First-principles data

## GaP₂Pd₇Te₂ [I4/mmm]
r²SCAN results
reflectivity at 450 nm: 65 %
reflectivity at 550 nm: 70 %
reflectivity at 633 nm: 69 %
reflectivity at 650 nm: 69 %

## Pt6AuIn [P4/mmm]
r²SCAN results
ε1 at 633 nm: -9.7
imaginary dielectric function ε2(633 nm): 22

## AuEuIn₄ [Cmcm]
r²SCAN results
d ln M/d ln V: 0.02
modulus of hydrostatic compression: 55.7 GPa

## HfZrMo4 [F-43m]
r²SCAN results
Drude plasma energy ħΩ_p: 5.11 eV
Fermi velocity vF (rms): 6.06 ×10⁵ m/s
electrical resistivity times electron MFP: 12.1 ×10⁻¹⁶ Ω m²

## Er₂S₄Zn [Pnma]
r²SCAN results
elastic constant C44: 33.5 GPa
elastic constant C55: 33.0 GPa
elastic constant C66: 30.7 GPa

## ClCuO₂Sr₂ [R-3m]
r2SCAN shifted to the HSE06 gap results
RI at 589 nm (polarization ⊥ c): 1.88
refractive index at 589 nm for light polarized along c: 1.80

## Ga₂La₈Si [C2/m]
r²SCAN results
mean Bader atomic volume of lanthanum: 29.4 Å³
mean Bader atomic volume of gallium: 33.7 Å³
mean Bader atomic volume of silicon: 33.2 Å³

## Tl₂Mg(SeO₄)₂·6H₂O [P2₁/c]
r²SCAN results
distance between the nearest hydrogen and oxygen atoms: 0.98 Å
distance between the nearest selenium and oxygen atoms: 1.64 Å
distance between the nearest magnesium and oxygen atoms: 2.03 Å
distance between the nearest thallium and oxygen atoms: 2.78 Å

## FeMn₂Pt₈ [C2/m]
r²SCAN results
formation enthalpy: -0.4 eV atom⁻¹

## FrPo₂Ti [C2/c]
r2SCAN+rVV10 results
E_above_hull: 0.0 meV/atom
calculated density: 6.51 g/cm³
formation enthalpy with spin-orbit coupling: -0.721 eV atom⁻¹

## BaNiO₅Tb₂ [Immm]
HSE06 results
remark: 4f levels left out
computed energy gap: 3.6 eV

## Gd₂HfS₅ [Pnma]
r²SCAN results
elastic shear modulus: 48.4 GPa
Young's modulus: 123 GPa
negative ratio of transverse to axial strain: 0.27
calculated density: 6.59 g/cm³
modulus of hydrostatic compression: 88.0 GPa
universal anisotropy: 0.12